compound; space group; method; mean atomic volume [Å³ per atom]
RbCdRhF6; Imma; r²SCAN; 17.1